Q: What does DFT (PBEsol) give for MoIr7 (P-6m2)?
A: The B0 is 377 GPa.